DFT results

Task: estimate the PET-OMat-S (machine-learned potential) result for hexagonal SiC (P6_3/mmc).
Answer: total energy per atom referenced to the zinc-blende (B3) structure 791.1 meV atom⁻¹

Task: estimate the r2SCAN+rVV10 result for hexagonal BN (P-6m2) (relaxed from P-6m2) (remark: doubtful: it includes the strain energy of another functional's geometry).
Answer: total energy per atom referenced to the zinc-blende (B3) structure -24.62 meV atom⁻¹

Q: What does MS2 give for rock-salt ZnS?
A: The total energy per atom referenced to the zinc-blende (B3) structure is 289.8 meV atom⁻¹.

Q: What does GFN1-xTB (tight binding) give for wurtzite BP?
A: The total energy per atom referenced to the zinc-blende (B3) structure is 18.71 meV atom⁻¹.

Task: estimate the PBE+D3(BJ) result for hexagonal ZnSe (P6_3/mmc) (remark: doubtful: it includes the strain energy of another functional's geometry).
Answer: total energy per atom referenced to the zinc-blende (B3) structure 228.1 meV atom⁻¹

Q: What does GGA-PBE give for rock-salt CdTe (Fm-3m) (remark: doubtful: it includes the strain energy of another functional's geometry)?
A: The total energy per atom referenced to the zinc-blende (B3) structure is 180.8 meV atom⁻¹.